DFT results

According to DFT-HSE06, Ca5Ge3 [I4/mcm] (r2SCAN structure) (remark: the structure isn't fully relaxed; its Fermi surface is small, so slight doping could change this greatly) has a product ρλ of resistivity and mean free path (constant mean free path, along a) of 253 ×10⁻¹⁶ Ω m², a product ρλ of resistivity and mean free path (constant mean free path, along c) of 187 ×10⁻¹⁶ Ω m² and a product ρλ of resistivity and mean free path (constant mean free path, from the conductivity's mean over directions) of 226 ×10⁻¹⁶ Ω m².